PBEsol run on Ga₄NP₂Sb in No. 25 finished: ΔEf = -0.13 eV atom⁻¹